Computed values

Calculations on Pb-doped tetragonal (P42/nmc) HfO2 with Pb on 9.38% of cation sites and compensating vacancies on 4.69% of O sites (σ = 0, single SQS configuration, Hf29Pb3O61) with r²SCAN (remark: the same calculation in r2SCAN+rVV10 missed its lab check; the tetragonal cell is distorted, and is tetragonal only on average) yield a mean static permittivity (at fixed strain) of 28.6, a lowest principal static permittivity (at fixed strain) of 23.9, a middle principal static permittivity (at fixed strain) of 29.4 and a highest principal static permittivity (at fixed strain) of 32.6.
Calculations on Mg-doped tetragonal (P42/nmc) HfO2 with Mg on 6.25% of cation sites and compensating vacancies on 3.12% of O sites (epitaxially strained to the (111) plane of the polar phase at 0% biaxial strain, in its own lowest-energy orientation, single Hf30Mg2O62 SQS) with LDA (remark: the same calculation in r2SCAN+rVV10 missed its lab check; the tetragonal cell is distorted, and is tetragonal only on average) yield a mean static permittivity (at fixed strain) of 31.8, a static permittivity normal to the film (at fixed strain, with its fourfold axis at about 55° to the film's normal) of 31.8, a lowest principal static permittivity (at fixed strain) of 20.2, a middle principal static permittivity (at fixed strain) of 33.4 and a highest principal static permittivity (at fixed strain) of 41.8.
Calculations on tetragonal P42/nmc HfO2 containing 50 substitutional Zr atoms per 100 cation sites (dopants successively filling adjacent cation sheets normal to the polar phase's [100] direction) (Hf16Zr16O64 cell at its equilibrium lattice parameters) with r²SCAN+rVV10 (remark: this method missed its lab check; functionals disagree widely) yield a mean static permittivity (at fixed strain) of 67.6, a lowest principal static permittivity (at fixed strain) of 17.5, a middle principal static permittivity (at fixed strain) of 86.8 and a highest principal static permittivity (at fixed strain) of 98.5.
With r²SCAN+rVV10, we obtain for Hf0.5Zr0.5O2 (polar orthorhombic Pca2₁) doped with Gd on 12.5% of the cation sublattice and charge-balanced by vacancies on 3.12% of O sites ((001) film, equibiaxial strain 0%, one SQS realization, cell contents Hf14Zr14Gd4O62) (remark: not checked against measurements) a mean static permittivity (at fixed strain) of 24.0, a static permittivity normal to the film (at fixed strain) of 27.2, a mean optical permittivity of 4.76, a static permittivity along the long axis a (at fixed strain) of 20.6, a static permittivity along b (at fixed strain) of 24.1 and a static permittivity along the polar axis c (at fixed strain) of 27.2.